Q: What does BLYP give for BaScCuS3 (space group Cmcm) (remark: doubtful: it includes the strain energy of another functional's geometry)?
A: The ΔEf is -1.8 eV/atom.

Q: What does DD-r2SCANH give for ordered Hf0.5Zr0.25Ti0.25O2 (space group C2/m, no. 12) (+1.5% biaxial strain in the (001) plane)?
A: The calculated lowest direct band-gap energy E_dir is 4.529 eV.

Q: What does SevenNet-0 (machine-learned potential) give for Co5MoTa6 (space group Immm, no. 71) (remark: not the ground state)?
A: The volume is 15 Å^3/atom.

Task: estimate the MACE-MPA-0 (machine-learned potential) result for InIr2Y (space group P63/mmc, no. 194).
Answer: softest optical mode frequency at q = 0 (negative if unstable) 61.07 cm⁻¹

Q: What does DD-PBE0 give for C5H16N2O10P2 (space group P-1, no. 2) (at 1 GPa)?
A: The calculated lowest direct band-gap energy E_dir is 7.546 eV.

Task: estimate the DFT-PBE result for MnCoAsP7 (space group Cc).
Answer: length of lattice vector a 5.121 angstrom, b lattice parameter 10.54 angstrom, cell length c 11.37 angstrom and lattice angle β of the conventional cell 91.80 deg

Task: estimate the DFT-PBEsol result for Ga5N2PAs2 (space group R3m).
Answer: ΔEf -0.2 eV/atom

Q: What does Stillinger-Weber (force field) give for Zn4Cd3SSe6 (space group Cm, no. 8) (-0.75% uniaxial strain along [010])?
A: The E_strain is 0.387 meV/atom and the uniaxial stress (tension positive) is -0.692 GPa.

Task: estimate the SevenNet-0 (machine-learned potential) result for Sc2PSbO8 (space group Cmmm, no. 65).
Answer: volume 11 Å^3/atom

Task: estimate the Stillinger-Weber (force field) result for Cd5HgSTe5 (space group Pmm2).
Answer: volume 32 Å^3/atom

Task: estimate the DFT (r2SCAN) result for Ba3NiO4 (space group R-3c) (+2% uniaxial strain along [0001]).
Answer: maximum spin magnetic moment on a single atom 1.371 μ_B, E_strain 1.628 meV/atom and uniaxial stress (tension positive) 1.510 GPa

Q: What does DFT (r2SCAN) give for ordered Cu2Zn0.5Cd0.5AlTe4 (space group Amm2, no. 38) (+0.5% biaxial strain in the (001) plane)?
A: The mean density of states in a window of roughly ±0.4 eV centred on EF is 0.480 states/eV per atom, the E_strain is 0.301 meV/atom and the average in-plane stress (tensile positive) is 0.232 GPa.

Q: What does r2SCAN+rVV10 give for ordered CoS0.25Te0.75 (space group P4mm, no. 99)?
A: The volume is 19 Å^3/atom.

Q: What does DFT (r2SCAN) give for In3AsS3 (space group Cm, no. 8) (-1.5% biaxial strain in the (010) plane)?
A: The E_strain is 2.801 meV/atom and the average in-plane stress (tensile positive) is -1.025 GPa.

Q: What does hybrid DFT (HSE06) give for SnSc4Sb2Se (space group I-42m, no. 121) (remark: doubtful)?
A: The conduction-band effective mass is 1.39 m₀.

Q: What does DFT-PBEsol give for PuGa (space group I4/mmm) (+1.5% uniaxial strain along [110])?
A: The average Poisson strain is -0.395 %.